First-principles data

| Formula | Space group | Theory | DOS within ~0.4 eV of EF [states/eV per atom] |
|---|---|---|---|
| Hf2Ta3Nb2C7 | I4mm | PBEsol | 0.301 |